First-principles data

When ZnB2O4 (zinc metaborate) [R-3] is calculated with hybrid DFT (HSE06), the theoretical electronic band gap is 7.0 eV.
When Rh2ZrS5 [P-1] is calculated with r²SCAN+rVV10, the theoretical electronic band gap is 0.3 eV.
When Li<sub>2</sub>C<sub>2</sub>O<sub>4</sub>·8H<sub>2</sub>O [#2] is calculated with r²SCAN+rVV10, the theoretical electronic band gap is 3.8 eV.
When MoNSeO<sub>7</sub> [#2] is calculated with r²SCAN+rVV10, the theoretical electronic band gap is 2.3 eV.